DFT results

With AM05, we obtain for a neutral gold monovacancy (V_Au) in SnCu₂Au₂ (space group P4/mbm) (30-atom supercell) a mean density of states in a window of roughly ±0.4 eV centred on E_F of 0.281 states/eV per atom.

Calculations on a substitutional nickel impurity at the ruthenium site (Ni_Ru) (next to 2 Mo, 5 Ru, 2 Ta and 4 W) in Ru₅MoW₂Ta₂ (space group P2/m) (1 out of 15) with vdW-DF2 yield a mean density of states in a window of roughly ±0.4 eV centred on E_F of 0.699 states/eV per atom.

With mBEEF, we obtain for a neutral tantalum monovacancy (V_Ta) (next to 4 Au, 4 Nb and 6 Ta) in AuNb₂Ta₃ (space group P4/mmm) (24-atom supercell) a mean density of states in a window of roughly ±0.4 eV centred on E_F of 0.966 states/eV per atom.

Calculations on Zr₇Te (space group Fm3̄m) with r2SCAN yield a mean density of states in a window of roughly ±0.4 eV centred on E_F of 1.125 states/eV per atom.

Calculations on a substitutional copper impurity at the palladium site (Cu_Pd) in Al₃Pd₃PtGe (space group R3) (1 out of 12) with r2SCAN yield a mean density of states in a window of roughly ±0.4 eV centred on E_F of 0.275 states/eV per atom.

With r2SCAN, we obtain for GaIrSrO₆ (space group P312) a mean density of states in a window of roughly ±0.4 eV centred on E_F of 0.645 states/eV per atom.

With HSE06, we obtain for neutral oxygen in an interstitial position (Oᵢ) in NbTa₅As₃P₃ (space group P3m1) (36-atom supercell) a mean density of states in a window of roughly ±0.4 eV centred on E_F of 0.117 states/eV per atom.

With r2SCAN, we obtain for a substitutional rhenium impurity at the manganese site (Re_Mn) in Ni₄Co₂FeMn (space group C2/m) (1 out of 4) a mean density of states in a window of roughly ±0.4 eV centred on E_F of 0.693 states/eV per atom, a spin polarization near the Fermi level of -36.29 %, a total magnetization of the cell of 44.78 μB and a highest spin magnetic moment among all atomic sites of 3.464 μB.

With rev-vdW-DF2, we obtain for IrNiGe2 (space group Pmc21) a mean density of states in a window of roughly ±0.4 eV centred on E_F of 0.329 states/eV per atom.

Calculations on a substitutional arsenic impurity at the palladium site (As_Pd) in PdTa (space group P4/nmm) (1 out of 16) with SG4 yield a mean density of states in a window of roughly ±0.4 eV centred on E_F of 0.652 states/eV per atom.

With LDA, we obtain for Ni₁₃V₂ (space group P1̄) a mean density of states in a window of roughly ±0.4 eV centred on E_F of 1.325 states/eV per atom.

Calculations on AgMoCa₂O₆ (space group C2/m) with rMS-RPBEl yield a mean density of states in a window of roughly ±0.4 eV centred on E_F of 0.233 states/eV per atom.

With LDA, we obtain for ZnTiSc₂N (space group P4/mmm) a mean density of states in a window of roughly ±0.4 eV centred on E_F of 0.632 states/eV per atom.

With r2SCAN, we obtain for a neutral selenium-on-rhodium antisite (Se_Rh) (6-fold site) in PdRh₅Se₈ (space group I4̄m2) (28-atom supercell) a mean density of states in a window of roughly ±0.4 eV centred on E_F of 0.482 states/eV per atom.

Calculations on a neutral titanium monovacancy (V_Ti) (site 3 of 3) in AlCu₂Ti (space group P4mm) (48-atom supercell) with r2SCAN yield a mean density of states in a window of roughly ±0.4 eV centred on E_F of 0.531 states/eV per atom.

Calculations on Hg substituting for Au in Au3Cu (space group Pm-3m) (16.7% Hg) with r2SCAN yield a mean density of states in a window of roughly ±0.4 eV centred on E_F of 0.280 states/eV per atom.

With SG4, we obtain for Bi₃Sr₅ (space group P6₃/mcm) a mean density of states in a window of roughly ±0.4 eV centred on E_F of 0.328 states/eV per atom.

Calculations on a substitutional nitrogen impurity at the oxygen site (N_O) in BiPtBaO₆ (space group P312) (1 out of 18) with HSE12s (remark: doubtful: the cell isn't fully relaxed) yield a mean density of states in a window of roughly ±0.4 eV centred on E_F of 0.294 states/eV per atom.

Calculations on Ge substituting for Ga in Co3GaC (space group Pm-3m) (1 in 7) with PBEsol yield a mean density of states in a window of roughly ±0.4 eV centred on E_F of 0.765 states/eV per atom.

With r2SCAN, we obtain for Fe₄ZrSi₂ (space group P4₂/mnm) a mean density of states in a window of roughly ±0.4 eV centred on E_F of 0.651 states/eV per atom, a spin polarization near the Fermi level of -21.16 % and a highest spin magnetic moment among all atomic sites of 2.501 μB.

With PBEsol, we obtain for a substitutional chromium impurity at the molybdenum site (Cr_Mo) in MoW₃Ta₃ (space group R3m) (1 out of 4) a mean density of states in a window of roughly ±0.4 eV centred on E_F of 0.593 states/eV per atom.

With LDA, we obtain for a substitutional nitrogen impurity at the carbon site (N_C) (site 1 of 2) in AlHf₄C₃ (space group P6₃/mmc) (4.17% N substitution) a mean density of states in a window of roughly ±0.4 eV centred on E_F of 0.237 states/eV per atom.

With PBEsol, we obtain for Cu₄Sr₂AsSb₃ (space group P4̄m2) a mean density of states in a window of roughly ±0.4 eV centred on E_F of 0.297 states/eV per atom.

With OFR2, we obtain for Ta substituting for In in D019 Ti3In (space group P63/mmc) (1 in 6) a mean density of states in a window of roughly ±0.4 eV centred on E_F of 1.165 states/eV per atom.